Simulation summary

Crystal, Symmetry, experiment, Theory, Remark, Result
Sr2GaTaO6, "C2/m, No. 12", -, DD-r2SCANH with spin-orbit coupling, -, theoretical band gap 6.64 eV
Rb2K4Kr3Te3, "I4/mmm, No. 139", -, r2SCAN, -, formation energy -0.89 eV per atom
Mg(OH)2·H2O, "Cc, No. 9", -, r2SCAN, -, theoretical least direct gap 5.55 eV
HgBO2, "P21/c, No. 14", -, r2SCAN+rVV10, -, shear modulus 15.8 GPa; Young's modulus 41.2 GPa
DyLuS3, "R32, No. 155", -, HSE06, 4f levels left out, theoretical least direct gap 3.64 eV
CuCoF6, Pnn2, -, r2SCAN, -, largest atomic moment 1.13 μB; magnetisation 0.00 T; lead of parallel spins over the best other order -36 meV per magnetic atom
HfSn(BO3)2, "R-3, No. 148", -, r2SCAN, -, volume 12.0 Å³ per atom
BiThGeTaO8, I-4, -, HSE06, -, net magnetic moment 0.00 μB per atom
Fe2Al2Mo2O13, P312, -, r2SCAN, -, density 4.13 g/cm³; cohesive energy 5.49 eV/atom
NaSbTeO6, "P312, No. 149", -, r2SCAN, -, density 5.06 g/cm³; cohesive energy 4.01 eV/atom
Cs3FeO4, "P-42m, No. 111", -, r2SCAN+U, -, formation energy -1.40 eV per atom
RbRh(SO4)2, "C2/m, No. 12", -, r2SCAN+rVV10, -, density 3.85 g/cm³; energy above competing phases -36 meV/atom; cohesive energy 4.50 eV/atom
UCo, "I213, No. 199", -, r2SCAN, -, shear modulus 71.5 GPa; Young's modulus 193 GPa
K2NiBr6, P63mc, -, r2SCAN+rVV10, -, density 4.06 g/cm³; energy above competing phases 61 meV/atom; cohesive energy 2.81 eV/atom
LiHS, "Fdd2, No. 43", LiHS (phase not stated): formation enthalpy -254.4 kJ/mol, r2SCAN, -, formation energy -0.83 eV per atom
NaPH2, Cmcm, -, r2SCAN, -, density 1.28 g/cm³; cohesive energy 2.51 eV/atom